Calculated properties

Task: estimate the r²SCAN+rVV10 result for the 180° polarization domain wall on (10-10) in wurtzite-structure AgI (IDB*, zigzag orientation, biaxial strain ε = -3% in the plane normal to [0001]) (remark: not checked against measurements).
Answer: ΔP between the adjacent domains 50.5 μC/cm2